Calculations on hexagonal AgCuGa2O4 in P-6m2, hexagonal with DFT-PBEsol yield an E_f of -1.37 eV atom⁻¹.

With PBE+D3, we obtain for a free-standing 2D crystal of Ga6TeS5 (remark: doubtful) an electron affinity of 4.17 eV.

With HSE06@PBE, we obtain for W3S5Se in Cm a computed energy band gap of 1.51 eV.

Calculations on monoclinic In3PAsSb in C2, monoclinic with DFT-PBEsol yield a volume per atom of 29.3 Å^3/atom.